Computed values

the gas-phase oxidative addition Ir(EtCp) + SiH2Cl2 → IrH(SiHCl2)(EtCp) by ωB97X-D3(BJ) -> Si–H distance in the product (broken bond) 2.45 Å, Mayer bond order (MBO) of the cleaved Si–H bond in the product 0.10, newly formed Ir–Si bond distance in the product 2.22 Å, Mayer bond order (MBO) of the newly formed Ir–Si bond in the product 1.09, newly formed Ir–H bond distance in the product 1.60 Å, Mayer bond order (MBO) of the newly formed Ir–H bond in the product 0.84
adsorbed Al monomer on Si(100)-(2×1) with one H at each end of every surface dimer by transition-state theory on rev-vdW-DF2 with r2SCAN+rVV10's prefactor (remark: the same calculation in r2SCAN+rVV10 missed its lab check on barriers) -> single-path hopping rate in the most favourable direction at 25 °C 8.4e+10 s⁻¹
atomic Cl adsorbed on bare monoclinic HfO2(-111), adsorbate density 0.76 nm^-2 by r2SCAN+rVV10 -> net QTAIM charge of the adsorbate -0.71 e, E_vac(after adsorption) − E_vac(before adsorption) 0.27 eV, adsorbate magnetic moment, Hirshfeld spin analysis, magnitude 0.00 μB
gas-phase ion-pair formation e⁻ + ZrCl4(NMe3) → ZrCl4⁻ + NMe3⁺ + e⁻ by PBE0-D3(BJ)//ωB97X-D3(BJ) (remark: not checked against measurements) -> 0 K thermochemical limit for the reaction 6.97 eV
a-Ga2O3, Ga atom (bonded to 5 O; 2.88 Å from the defect) at interstitial H (charge +1; as a hydroxyl; nearest metals Ga at 2.2 Å, Ga at 2.3 Å, Ga at 2.6 Å, Ga at 2.9 Å and Ga at 2.9 Å) by LAK on r2SCAN geometries (remark: such values missed their lab check; a learned potential made the glass; includes a lasting rearrangement of the glass) -> C_Q (e²qQ/h) of ⁷¹Ga -18.0 MHz
yttrium-doped ZrO2 in the polar Pca2_1 phase, Y on 6.25% of cation sites with compensating V_O on 1.56% of O sites, epitaxially strained to the (111) plane of the polar phase at 0% biaxial strain, in its own lowest-energy orientation, single Zr30Y2O63 SQS by r2SCAN+rVV10 -> cell volume per cation 34.27 Å³, σin-plane, mean (+ tensile, − compressive) 0.1 GPa
cubic lanthanum dihydride, r2SCAN lattice parameters and atomic positions by r2SCAN+SOC + Boltzmann transport with a constant relaxation time (remark: the same calculation in r2SCAN missed its lab check on Hall coefficients for a constant mean free path) -> ordinary Hall effect (OHE) coefficient at 295 K (weak field, negative for electrons) -0.909 ×10⁻¹⁰ m³/C
a-In–Ga–Zn–O with cation ratio In:Ga:Zn = 2:3:1, O atom (bonded to 1 In and 2 Ga; 2.86 Å from the defect) at interstitial H (charge -1; as a hydroxyl; nearest metals Ga at 2.5 Å, Ga at 2.6 Å, Ga at 2.6 Å, In at 2.9 Å and In at 2.9 Å) by HSE06 on r2SCAN geometries (remark: such values missed their lab check; a learned potential made the glass; it may ionize in a larger cell; metals trap two of the electrons, and in HSE06 such forms are almost never as stable as charge +1) -> ¹⁷O QCC (C_Q) 4.93 MHz
adsorbed SiH3CH3 on Si-terminated tetragonal MoSi2(112) by r2SCAN+rVV10//rev-vdW-DF2 (remark: the same calculation in rev-vdW-DF2 missed its lab check) -> adsorption energy ΔE_ads (exothermic negative) -0.32 eV, formation energy (gas-phase references: CH4, SiH4, H2) -0.06 eV
CH2CHCCH adspecies on the Al termination of Al3Ta(110) by rev-vdW-DF2 -> ΔZPE of adsorption 0.02 eV, net atoms-in-molecules (AIM) charge of the adsorbate -2.81 e, adsorption-induced work function shift Δφ for a surface area of 1.4 nm² per adsorbate 0.17 eV, maximum harmonic vibrational wavenumber of the adsorbate 2955 1/cm
La-doped wurtzite Al0.75Sc0.25N with La on 16.7% of cation sites, (0001) growth plane, 0% biaxial strain, disorder represented by a single quasi-random Al28Sc12La8N48 supercell by PBEsol (remark: the same calculation in HSE06 missed its lab check) -> calculated band gap Eg (counting any defect levels) 2.1 eV
β-Si3N4(0001) with 6.0 OH and 6.0 NH per nm², bis(cyclopentadienyl)ruthenium adsorbed, 1.50 nm² cell by transition-state theory on ωB97M-V//r2SCAN+rVV10 (remark: not checked against measurements; the slab has a lower form) -> Arrhenius parameter Ea of molecular desorption at 250 °C 0.64 eV, log10 of the rate constant for non-dissociative desorption in s⁻¹ at 150 °C 9.1, log10 of the rate constant for non-dissociative desorption in s⁻¹ at 250 °C 10.6, log10 of the rate constant for non-dissociative desorption in s⁻¹ at 350 °C 11.6, log10 of the rate constant for non-dissociative desorption in s⁻¹ at 450 °C 12.2
CH3CHCH2 adsorbate on PtSi(011) with Si termination, indexed with axes b < a < c by RPBE//rev-vdW-DF2 (remark: the same calculation in rev-vdW-DF2 missed its lab check on binding energies) -> harmonic free energy of adsorption at 10 Pa and 200 °C 0.27 eV, harmonic free energy of adsorption at 10 Pa and 300 °C 0.55 eV, harmonic free energy of adsorption at 10 Pa and 400 °C 0.82 eV
gas-phase dissociative ionization e⁻ + InMe2I → InMeI⁺ + CH3 + 2 e⁻ by CCSD(T)//ωB97X-D3(BJ) (remark: not checked against measurements) -> 0 K thermochemical limit for the reaction 9.30 eV
Rh thermal ALD on Rh(111) with Rh(acac)(COD) as the precursor and N2O as the co-reactant, doses: 10 Pa for 2 s then 100 Pa for 10 s, with 5 s purges, acac: acetylacetonate, cod: 1,5-cyclooctadiene by a mean-field microkinetic model on r2SCAN+rVV10//rev-vdW-DF2 (worse than guessing on published processes) (remark: this model missed its lab check; the model has no sink for the precursor's carbon, so any that stays limits growth; the slab's lower magnetic state isn't used; self-limited growth) -> net Rh deposition per ALD cycle at 400 °C 1.7 atoms/nm²
low-density a-InGaZnO4 (ρ = 5.24 g/cm³), O atom (bonded to 1 In, 1 Ga and 1 Zn at 1.86 to 2.13 Å), sample 8, generated by quenching, no defect introduced by r2SCAN (remark: such values missed their lab check; a learned potential made the glass) -> ¹⁷O QCC (C_Q) 3.12 MHz, EFG asymmetry parameter η 0.54
CHCCHCHC(a) → CCHCHC(a) + CH(a) on the cobalt (0001) surface by RPBE//rev-vdW-DF2 -> activation energy (Ea) relative to the adsorbed reactant state 1.33 eV
cubic boron monoarsenide, N atom occupying an As lattice site, neutral, defect concentration 1 × 10²⁰ cm⁻³ by HSE06 (partly with r2SCAN force constants) + T-matrix and Boltzmann transport (remark: the same calculation in r2SCAN missed its lab check) -> lattice contribution to the thermal conductivity at 200 K 324 W m-1 K-1, lattice contribution to the thermal conductivity at 400 K 194 W m-1 K-1, lattice contribution to the thermal conductivity at 600 K 151 W m-1 K-1
(110)-twinned MnP-type NiSi with Si replaced by Ru at the twin boundary, solute coverage of 1.47 nm⁻² by r2SCAN + Landauer transport (remark: this method missed its lab check on pure metals' clean boundaries; may not be converged) -> impurity-induced excess boundary resistance (resistance × area) 0.48 fΩ m², areal resistance 1.65 fΩ m², average electron reflection coefficient 49.9 %, ballistic Landauer conductance per unit area 0.3033 ×10¹⁵ S/m²
RhSn2 in I4/mcm, No. 140, r2SCAN lattice parameters and atomic positions by r2SCAN+SOC + Boltzmann transport with a constant mean free path (remark: the same calculation in r2SCAN missed its lab check) -> ordinary low-field Hall coefficient RH for B ∥ a at 295 K (negative for electrons) 2.44 ×10⁻¹⁰ m³/C, 295 K low-field ordinary Hall coefficient (B along c, electrons negative, holes positive) -0.001 ×10⁻¹⁰ m³/C, direction-averaged ordinary low-field Hall coefficient RH at 295 K (negative for electrons) 1.62 ×10⁻¹⁰ m³/C
a single Al adatom on bare TiN(111), ending in Ti, unreacted with the surface by r2SCAN+rVV10 (remark: this method missed its lab check; the slab's magnetism may be an artefact) -> atomic binding energy to the surface, referenced to the atom in vacuum (positive if bound) 3.81 eV
O2 adsorbed on Ru(0001) precovered with 11.8 O per nm², 1.02 nm² cell by rev-vdW-DF2 -> nearest-neighbour O_ads–Ru_surf distance 1.99 Å, O-O bond length of the adsorbed species 1.43 Å
polar orthorhombic (Pca21) ZrO2 with Ce on 6.25% of the cation sites, (001) film, -2% biaxial strain, one Zr30Ce2O64 SQS, lowest-barrier unconstrained switching path found, 32 f.u. by r2SCAN+rVV10 -> volume per cation at the transition state 33.50 Å³, calculated band gap Eg (at the transition state) 2.6 eV
4H-carborundum in P6_3mc, No. 186, Si-site vacancy next to a C-on-Si antisite defect, 4H polytype, charge -1, Cs symmetry, local vibrational mode: the 2nd highest of 3, in a phonon gap by r2SCAN (remark: the ground state's spin is unsure) -> fraction of the mode's kinetic energy on one C atom 1.68 Å from the defect C (larger fraction of 2 such atoms) 0.40, fractional contribution of the defect's carbon atom to the kinetic energy of the mode 0.17, mode localisation by kinetic energy fraction on the more weakly participating of 2 C neighbours 1.68 Å from the defect's C 0.17, modal kinetic energy fraction (one C at 1.71 Å from the defect C) 0.03
a-AlF3, reaction Al(HCOO)2* + F* + HCOOH(g) → Al(HCOO)3* + HF(g) at a top Al atom (originally bonded to 5 F), surface unit cell of 1.39 nm² by rev-vdW-DF2//r2SCAN+rVV10 (remark: not checked against measurements; a state may be metastable; one site of one small amorphous model) -> ΔE_uptake of the ligand -0.06 eV
c-boron monophosphide, Cl atom occupying a P lattice site, BTE-RTA, T = 300 K, q = +2, n_def = 1e20 cm⁻³, carrier-phonon scattering not included by HSE06 (partly with r2SCAN force constants) + T-matrix and Boltzmann transport (remark: the same calculation in r2SCAN missed its lab check on dopants that give free carriers; from a small supercell, whose images affect the defect strongly) -> ν at 50% cumulative κL 3.3 THz, MFP below which phonons contribute 50% of the lattice thermal conductivity 430 nm
NiAl in Pm-3m, free-standing 0.61 nm thick (110) film, 3 atomic layers, with 8.6 Cl atoms/nm² adsorbed in an ordered layer on the top face, 300 K, current along [1-10] by PBEsol on rescaled r2SCAN geometries (remark: not checked against measurements; the adsorbed atoms are so close that they probably repel and overlap) -> ballistic conductance per unit width G/W 4.93 G₀/nm, ballistic electrical conductance divided by cross-section area 0.629 ×10¹⁵ S/m², ratio of ballistic conductance per cross-sectional area to that of the bulk 0.610, electrical conductivity normalized to the bulk value for the same constant relaxation time 0.366, G_bal/G_bal,clean along the same crystal direction 0.713
loss of one N(CH3)2 ligand from Al(N(CH3)2)2(acac)* to form Al(N(CH3)2)(acac)* and N(CH3)2* on the Al/Co termination of CoAl(110), acac: acetylacetonate by r2SCAN+rVV10//rev-vdW-DF2 (remark: this method puts whole depositions too far uphill; the slab's lower magnetic state isn't used) -> ΔE_rxn (species adsorbed separately) -0.09 eV
gaseous Si(OMe)3(OiPr), name: isopropoxytrimethoxysilane by ωB97M-V without VV10//ωB97X-D3(BJ) -> μ 0.29 D
the reaction SiBr3* → SiBr2* + Br* on Si-terminated C49-TiSi2(021) (axes a < c < b) by RPBE//rev-vdW-DF2 (remark: the saddle is mainly another motion than the bond's breaking) -> activation energy (Ea) relative to the adsorbed reactant state 0.35 eV
near-interface Ge dangling bond with three Ge–Si back bonds in the SiO2/unstrained Si0.75Ge0.25(001) system, 0.5 Å into the Si0.75Ge0.25 from interface 2, total charge 0, reaction: Ge• + H2 → Ge-H + H by HISS (remark: one path at one site in one model; the released atom ends up bonded, not free; the same calculation in HSE06 missed its lab check) -> Ea,rev 1.15 eV
polar orthorhombic (Pca21) Hf0.5Zr0.5O2 with Y on 3.12% of the cation sites, Gd on 3.12% of the cation sites and compensating vacancies on 1.56% of the O sites, stress-free, one quasi-random Hf15Zr15YGdO63 cell by r2SCAN (remark: not checked against measurements) -> average high-frequency dielectric constant ε∞ 4.80